{"compound": "cubic KBH4", "space_group": "F-43m", "method": "GW (G0W0@PBE)", "calculated minimum direct energy gap [eV]": 9.627}
{"compound": "Hf1 O8 Si2 Sn1", "space_group": "I-4m2, tetragonal", "method": "HSE03", "calculated minimum direct energy gap [eV]": 4.103}
{"compound": "As1 B1 P1 Sc1", "space_group": "R3m, rhombohedral", "method": "r²SCAN", "calculated minimum direct energy gap [eV]": 0.998}
{"compound": "indium(II) selenide", "system": "atomically thin sheet, biaxial in-plane strain ε = +1.5%", "method": "DFT-LDA", "calculated minimum direct energy gap [eV]": 1.043}